When Rb2LiAuH6 in I4/mmm is calculated with DFT-r2SCAN, the volume per atom is 16 Å^3/atom.
We ran DFT-r2SCAN on Ti$_{4}$SnSiC$_{2}$ in P$\bar{6}$m2, No. 187 (-1% uniaxial strain parallel to [11$\bar{2}$0]) and found that its volume per atom is 14 Å^3/atom.
When Sn4Ge2S3Te3 in P3m1 is calculated with PET-OMat-S (machine-learned potential), the volume per atom is 27 Å^3/atom.
We ran MACE-MPA-0 (machine-learned potential) on Mn$_{4}$NiIr$_{3}$ in I4/mmm, No. 139 and found that its volume per atom is 14 Å^3/atom.
When PbLaFeSnO$_{6}$ in Pc, No. 7 is calculated with DFT-r2SCAN (remark: not the ground state), the volume per atom is 13 Å^3/atom.
We ran PET-MAD-S 1.6 (machine-learned potential) on Rb$_{2}$NbSeCl$_{5}$ in I4mm, No. 107 and found that its volume per atom is 29 Å^3/atom.
When MnFe$_{6}$Ge in P$\bar{6}$m2, No. 187 (+1.2% uniaxial strain parallel to [11$\bar{2}$0]) is calculated with DFT-PBEsol (remark: doubtful), the volume per atom is 11 Å^3/atom.
We ran DFT-HSE06 on Cs$_{2}$Cu$_{2}$Cd$_{2}$Se$_{3}$S in Cm, No. 8 (+1.5% uniaxial strain parallel to [100]) and found that its volume per atom is 30 Å^3/atom.
We ran HSE06+D3(BJ) on YAl$_{2}$B$_{5}$N$_{8}$ in P3m1, No. 156 and found that its volume per atom is 10 Å^3/atom.
We ran DFT-r2SCAN on V$_{3}$Nb$_{3}$Ge$_{2}$Si in P$\bar{6}$2m, No. 189 and found that its volume per atom is 15 Å^3/atom.
When CdSn$_{2}$S$_{3}$ in Cmmm, No. 65 is calculated with r2SCAN+rVV10, the volume per atom is 23 Å^3/atom.
We ran SevenNet-0 (machine-learned potential) on FeCo$_{4}$Ni$_{2}$ in R3m, No. 160 (-0.5% (0001) biaxial strain) and found that its volume per atom is 10 Å^3/atom.
When HfCr$_{6}$P$_{4}$ in P$\bar{6}$m2, No. 187 is calculated with DFT-r2SCAN, the volume per atom is 12 Å^3/atom.
We ran PET-MAD-S 1.6 (machine-learned potential) on Ta4Nb3W in P4/mmm (-0.8% uniaxial strain along [100]) and found that its volume per atom is 18 Å^3/atom.
When Hf$_{2}$V$_{2}$SiGe in Cmcm, No. 63 is calculated with DFT-r2SCAN, the volume per atom is 16 Å^3/atom.
We ran r2SCAN-L on WMn2Ni in P4/mmm and found that its volume per atom is 12 Å^3/atom.